Computed values

DFT-LDA predicts that MoRu2IrO8 [No. 35] has a formation energy of -1.62 eV/atom.